{"compound": "iridium sulfide (IrS₄)", "space_group": "P2₁/m", "method": "r²SCAN+rVV10", "shear modulus G [GPa]": 23, "modulus of elasticity in tension [GPa]": 59}